DFT results

| Formula | Case | Method | Remark | Result |
|---|---|---|---|---|
| a-SiO₂ (4.1 OH/nm²) | reaction O-H* + AlH3(NMe3) → O-AlH2(NMe3)* + H2 (AlH3(NMe3) = trihydrido(trimethylamine)aluminium), 1.45 nm² cell, gas at 10 Pa | transition-state theory on rev-vdW-DF2//r²SCAN+rVV10 | this method missed its lab check on sticking probabilities; one patch of a glass that a learned potential made; the slab has a lower form | log10 of the net rate per site in s⁻¹, ignoring competing reactions (150 °C) 4.4; log10 of the net rate per site in s⁻¹, ignoring competing reactions (250 °C) 4.4; log10 of the net rate per site in s⁻¹, ignoring competing reactions (350 °C) 4.2; log10 of the net rate per site in s⁻¹, ignoring competing reactions (450 °C) 3.8 |
| a-Al₂O₃ (7.2 OH/nm²) | reaction O-H* + MoCl5 → O-MoCl4* + HCl at a full inhibitor layer of (dimethylamino)dimethyl(3,3,3-trifluoropropyl)silane (bound by SiMe2(C2H4CF3)(NMe2) + H* → SiC5H10F3* + C2H7N; 1.8 per nm²), 1.11 nm² cell, gas at 10 Pa | transition-state theory on HSE06-D3(BJ)//r²SCAN+rVV10 | not checked against measurements; an unconfirmed saddle; one patch of a glass that a learned potential made; the slab has a lower form; with estimated vibrations | log10 of the net rate per site in s⁻¹, ignoring competing reactions (250 °C) -4.4; log10 of the net rate per site in s⁻¹, ignoring competing reactions (400 °C) -3.8; log10 of the net rate per site in s⁻¹, ignoring competing reactions (550 °C) -3.5 |
| bare (0001) face of ruthenium | reaction Ru(tmm)(CO)3 → Ru(tmm)(CO)2* + CO* (Ru(tmm)(CO)3 = tricarbonyl(trimethylenemethane)ruthenium) at a full inhibitor layer of p-toluidine (bound by toluidine → C7H8N* + ½ H2; 1.9 per nm²), 1.57 nm² cell, gas at 10 Pa | transition-state theory on rev-vdW-DF2//r²SCAN+rVV10 | not checked against measurements; from a constrained structure, not a true saddle; the inhibitors move aside, over an unknown barrier; the top may be a constrained point on the way into the layer; with estimated vibrations | log10 of the net rate per site in s⁻¹, ignoring competing reactions (150 °C) -12.1; log10 of the net rate per site in s⁻¹, ignoring competing reactions (250 °C) -10.1; log10 of the net rate per site in s⁻¹, ignoring competing reactions (350 °C) -8.7 |
| clean CoSi₂(111) terminated by a Si-Co-Si trilayer | reaction Ru(tmm)(CO)3 → Ru(tmm)(CO)2* + CO* (Ru(tmm)(CO)3 = tricarbonyl(trimethylenemethane)ruthenium) at a full inhibitor layer of aniline (bound by aniline → C6H6N* + H*; 3.6 per nm²), 1.10 nm² cell, gas at 10 Pa | transition-state theory on r²SCAN+rVV10 | not checked against measurements; a structure isn't fully relaxed; an upper limit; from a constrained structure, not a true saddle; the final products' energy is unknown; the true top may be higher; with estimated vibrations | log10 of the net rate per site in s⁻¹, ignoring competing reactions (150 °C) -20.1; log10 of the net rate per site in s⁻¹, ignoring competing reactions (250 °C) -16.9; log10 of the net rate per site in s⁻¹, ignoring competing reactions (350 °C) -14.6 |
| bare (110) face of molybdenum | reaction MoO2Cl2 → MoOCl2* + O* at a full inhibitor layer of hexanethiol (bound by HexSH → C6H13S* + ½ H2; 5.9 per nm²), less one molecule per cell,, 1.54 nm² cell, gas at 10 Pa | transition-state theory on rev-vdW-DF2//r²SCAN+rVV10 | not checked against measurements; from a constrained structure, not a true saddle; the adsorbed precursor is ionized, so this holds only at about one per cell; the inhibitors move aside, over an unknown barrier; the reference layer relaxed to a lower form; the top may be a constrained point on the way into the layer; with estimated vibrations | log10 of the net rate per site in s⁻¹, ignoring competing reactions (250 °C) -0.9; log10 of the net rate per site in s⁻¹, ignoring competing reactions (400 °C) -0.8; log10 of the net rate per site in s⁻¹, ignoring competing reactions (550 °C) -0.7 |
| amorphous HfO2 with 6.7 OH per nm² | reaction C8H11O2Si* + H2O → C8H12O3Si + H* at a full inhibitor layer of trimethoxy(phenyl)silane (bound by SiPh(OMe)3 + H* → SiC8H11O2* + CH4O; 2.5 per nm²), 1.19 nm² cell, gas at 10 Pa | transition-state theory on optB88-vdW//r²SCAN+rVV10 | r2SCAN+rVV10 missed its lab check on layers' densities and losses; a higher saddle may lie on the way; one patch of a glass that a learned potential made; the loss may only thin the layer; with estimated vibrations | log10 of the net rate per site in s⁻¹, ignoring competing reactions (150 °C) -7.9; log10 of the net rate per site in s⁻¹, ignoring competing reactions (250 °C) -5.7; log10 of the net rate per site in s⁻¹, ignoring competing reactions (350 °C) -4.2; log10 of the net rate per site in s⁻¹, ignoring competing reactions (450 °C) -3.1 |
| pristine NiSi(010) in the Pnma setting, where b is the smallest lattice parameter | reaction MoO2Cl2 → MoO2Cl* + Cl*, 1.13 nm² cell, gas at 10 Pa | transition-state theory on rev-vdW-DF2//r²SCAN+rVV10 | this method missed its lab check on sticking probabilities; a higher saddle may lie on the way; a structure isn't fully relaxed; includes a rearrangement of the surface; its electronic state is in doubt; the adsorbed molecule has a nearly broken bond; the path was followed in a higher electronic state; the product can fall back, so it assumes a further step that takes 1 s; the saddle may be that of another motion; the slab has a lower form | log10 of the net rate per site in s⁻¹, ignoring competing reactions (150 °C) -3.6; log10 of the net rate per site in s⁻¹, ignoring competing reactions (250 °C) -0.5; log10 of the net rate per site in s⁻¹, ignoring competing reactions (350 °C) 0.5; log10 of the net rate per site in s⁻¹, ignoring competing reactions (450 °C) 0.5 |
| amorphous WO₃, OH coverage 4.1 nm⁻² (native WOx model) | reaction C4H10O3P* + H* → BuPO3H2 at a full inhibitor layer of butylphosphonic acid (bound by BuPO3H2 + OH* → PC4H10O3* + H2O; 1.4 per nm²), 1.46 nm² cell | transition-state theory on optB88-vdW//r²SCAN+rVV10 | r2SCAN+rVV10 missed its lab check on layers' densities and losses; one patch of a glass that a learned potential made; the reference surface relaxed to a lower form | log10 of the net rate per site in s⁻¹, ignoring competing reactions (150 °C) -9.7; log10 of the net rate per site in s⁻¹, ignoring competing reactions (250 °C) -3.9; log10 of the net rate per site in s⁻¹, ignoring competing reactions (350 °C) 0.1; log10 of the net rate per site in s⁻¹, ignoring competing reactions (450 °C) 2.9 |